| Formula | Symmetry | System | Functional | Remark | Result |
|---|---|---|---|---|---|
| vysotskite (PdS) | P42/m | (101) face | r2SCAN | - | surface energy 0.94 J/m2 |
| Ag2HgSiSe4 | I-42m | - | HSE06 | - | computed least direct gap 0.99 eV |
| Ba3Te4O11 | P-1 | - | r2SCAN+rVV10 | - | formation energy -2.00 eV/atom |
| (0001)-oriented Mg2Ni3P surface | R-3m | another termination, nonmagnetic calculation | r2SCAN | - | surface energy 1.42 J/m2 |
| Pr2Sn2O7 | Fd-3m | (110) surface | r2SCAN | - | surface energy 1.99 J/m2 |
| V13Cr3 | Amm2 | - | r2SCAN | - | volume 12.8 Å³/atom |
| (001)-oriented La16RhSi11 surface | P-4 | - | r2SCAN | perhaps lowered by a distortion | surface energy 0.97 J/m2 |
| NbZnGa2 | P4/mmm | - | r2SCAN+rVV10 | - | magnetic moment 0.00 μB/atom |